DFT results

compound; symmetry; theory; result
KCu3O2(AsO4)2; C2/m; r2SCAN meta-GGA; "highest magnetic moment on any atom 0.62 μB; μ_0M_s 0.11 T; energy gain of the FM state over the most stable alternative spin configuration 4 meV per magnetic atom"
CsTl2VO4; P2_1/m; r2SCAN+rVV10; formation energy -1.9 eV atom⁻¹
GeSiH6Br2; Pc; r2SCAN+D4; V/N 17 Å^3/atom
Ra2NiPoO6; Fm-3m; r2SCAN+U; V/N 15 Å^3/atom
PdSnSb; F-43m; r2SCAN meta-GGA; formation energy -0.3 eV atom⁻¹
YPd; Pm-3m; r2SCAN meta-GGA; B_0 97 GPa
Gd2NiCuGe2; Pmc2_1; r2SCAN meta-GGA; V/N 18 Å^3/atom
Hg5Br3Cl; Cm; HSE06 hybrid DFT; computed bandgap energy 2.4 eV
LiMn3O4; Cmmm; r2SCAN meta-GGA; magnetic moment per atom 0.0 μB per atom
MgBeSi2N4; Pmn21; HSE06 hybrid DFT; computed direct band gap 5.92 eV
Li2CdSb; Fm-3m; r2SCAN meta-GGA; "crystallographic density D_x 5.32 g/cc; cohesive energy 2.13 eV atom⁻¹; DOS at the Fermi level 0.24 per eV per atom"
Na4AuTlSn3; Cc; DFT (PBE); formation energy -0.2 eV atom⁻¹